- Sn₂ZnZr₆ (P6̄2m, #189): DFT (r2SCAN) states at the Fermi level 0.93 per eV per atom
- CaGa₃Sr₂Zn₄ (P4̄m2, #115): DFT (r2SCAN) states at the Fermi level 0.52 per eV per atom
- AgAs₂Nd (P4/nmm, #129): DFT (r2SCAN) states at the Fermi level 0.21 per eV per atom
- In₅Sn (C2/m, #12): DFT (r2SCAN) states at the Fermi level 0.44 per eV per atom
- Ga₄NiPtSc₂ (Amm2, #38): DFT (r2SCAN) states at the Fermi level 0.36 per eV per atom
- Ba₂GaTe (Cmcm, #63): r²SCAN+rVV10 states at the Fermi level 0.073 per eV per atom
- SnTe (P6₃/mmc, #194): r²SCAN+rVV10 states at the Fermi level 0.15 per eV per atom
- Rh₄ScTi₃ (P4/mmm, #123): DFT (r2SCAN) states at the Fermi level 0.99 per eV per atom
- Ca3PdSn3Ge2 (P-62m): DFT (r2SCAN) states at the Fermi level 0.35 per eV per atom
- AsNiPu (P6₃/mmc, #194): DFT (r2SCAN) states at the Fermi level 0.36 per eV per atom
- Ga₄IrNi₃Y₂ (P4̄m2, #115): DFT (r2SCAN) states at the Fermi level 0.60 per eV per atom
- Ca₂Ga₂MgPd₅ (P4/mbm, #127): DFT (r2SCAN) states at the Fermi level 0.37 per eV per atom